{"formula": "GaAs", "sg": "F-43m, #216", "case": "ordered substitutional alloy with Al occupying 1/8 of the Ga sites, F-43m Ga7AlAs8 cell, zero net charge, (111)[11-2] shear deformation with all other strains free to relax", "xc": "DFT-r2SCAN", "Ga-As bond length (most elongated bond of this type) under a shear strain of 0% [Å]": 2.457, "Ga-As bond length (most elongated bond of this type) under a shear strain of 1.4% [Å]": 2.457, "Ga-As bond length (most elongated bond of this type) under a shear strain of 3.5% [Å]": 2.459, "Ga-As bond length (most elongated bond of this type) under a shear strain of 7% [Å]": 2.463, "Ga-As bond length (most elongated bond of this type) under a shear strain of 10.5% [Å]": 2.468, "Ga-As bond length (most elongated bond of this type) under a shear strain of 14% [Å]": 2.477}